Computed values

r2SCAN+SOC predicts that Sn4C9Si3 (space group P3m1, #156) has a density of states within about 0.4 eV of the Fermi level of 0.150 states/eV per atom. DFT (LDA) gives Ti3Ni4 (space group R-3) (+2.25% shear strain between [11-20] and [1-100]) a density of states within about 0.4 eV of the Fermi level of 0.902 states/eV per atom. DFT-PBEsol predicts that Al9WTaTi (space group Fmm2, #42) has a density of states within about 0.4 eV of the Fermi level of 0.260 states/eV per atom. DFT-PBEsol predicts that ordered Fe2As0.5P0.5 (space group P4mm, #99) ((001) plane strained biaxially by +2.4%, remaining dimensions unchanged) has a density of states within about 0.4 eV of the Fermi level of 1.010 states/eV per atom, a largest spin moment on one atom of 2.192 μB and a mean in-plane stress, positive in tension of 7.880 GPa. DFT-PBEsol gives In (space group P6/mmm, #191) a density of states within about 0.4 eV of the Fermi level of 0.541 states/eV per atom and a highest zone-centre vibration of the computed cell of 122.3 cm⁻¹. optB88-vdW gives W2Ti2SeSTe6 (space group Pm) (+0.75% biaxial strain in the (001) plane) a density of states within about 0.4 eV of the Fermi level of 0.396 states/eV per atom, an energy relative to the unstrained cell of 1.175 meV/atom and a mean in-plane stress, positive in tension of 0.992 GPa. SCAN gives MoTa5N6 (space group P-6m2, #187) (+2.4% isotropic strain within the (0001) plane) a density of states within about 0.4 eV of the Fermi level of 0.155 states/eV per atom. vdW-DF-cx predicts that Cu3PO4F3 (space group R3, #146) has a density of states within about 0.4 eV of the Fermi level of 0.523 states/eV per atom. rev-vdW-DF2 predicts that SnMo2ReS8 (space group P3m1) has a density of states within about 0.4 eV of the Fermi level of 0.269 states/eV per atom. DFT-PBE gives ordered Zr0.125Ti0.875Si (space group Pmmm, #47) (+2% [100] uniaxial strain) a density of states within about 0.4 eV of the Fermi level of 0.587 states/eV per atom. vdW-DF-cx gives Mo3TaS7Te (space group Cm, #8) a density of states within about 0.4 eV of the Fermi level of 0.262 states/eV per atom. DFT-PBEsol predicts that K2Cs (space group P63/mmc, #194) (-1% isotropic strain within the (0001) plane) has a density of states within about 0.4 eV of the Fermi level of 0.689 states/eV per atom and a mean in-plane stress, positive in tension of -0.155 GPa. DFT-PBEsol gives MoV2S6 (space group P42/mnm, #136) a density of states within about 0.4 eV of the Fermi level of 0.682 states/eV per atom. LAK predicts that Ti2TaC2Si (space group P63mc) has a density of states within about 0.4 eV of the Fermi level of 0.275 states/eV per atom. DFT-r2SCAN gives In3Al3N4As2 (space group P3m1) (+1.5% biaxial strain in the (0001) plane) a density of states within about 0.4 eV of the Fermi level of 0.048 states/eV per atom, an energy relative to the unstrained cell of 4.600 meV/atom and a mean in-plane stress, positive in tension of 2.939 GPa. DFT-PBE gives Fe4C (space group Pm-3m, #221) (FM ordering) a density of states within about 0.4 eV of the Fermi level of 0.996 states/eV per atom, a spin polarisation near the Fermi level of -48.68 % and a largest spin moment on one atom of 3.029 μB. DFT-PBEsol gives NiNa2Cl4 (space group I41/amd, #141) (+4.5% isotropic strain within the (001) plane) (remark: doubtful: the average over energy may be far from the value at the Fermi level itself, and can even change the other way) a density of states within about 0.4 eV of the Fermi level of 0.482 states/eV per atom. DFT-r2SCAN predicts that Sn6Si5C (space group P3m1, #156) has a density of states within about 0.4 eV of the Fermi level of 0.231 states/eV per atom. DFT-PBEsol predicts that KCo2Zn9 (space group P6/mmm) (at 9 GPa) has a density of states within about 0.4 eV of the Fermi level of 0.658 states/eV per atom. DFT-PBEsol gives Bi2NiFe (space group Cmmm, #65) a density of states within about 0.4 eV of the Fermi level of 0.834 states/eV per atom, a spin polarisation near the Fermi level of -30.37 % and a largest spin moment on one atom of 2.397 μB. r2SCAN+rVV10 gives TiWV2O8 (space group Pm, #6) (in the unit cell of Hf2WTiO8) a density of states within about 0.4 eV of the Fermi level of 0.376 states/eV per atom, a spin polarisation near the Fermi level of 81.28 % and a largest spin moment on one atom of 1.785 μB. SCAN gives ordered Ta1.5Nb0.5C (space group Cm, #8) a density of states within about 0.4 eV of the Fermi level of 0.280 states/eV per atom. LAK predicts that Nb2TaN3 (space group C2/m, #12) has a density of states within about 0.4 eV of the Fermi level of 0.355 states/eV per atom. DFT (LDA) gives delta-MoN (space group P63mc, #186) ((0001) plane strained biaxially by +2.25%, remaining dimensions unchanged) a density of states within about 0.4 eV of the Fermi level of 0.393 states/eV per atom, an energy relative to the unstrained cell of 23.72 meV/atom and a mean in-plane stress, positive in tension of 16.52 GPa.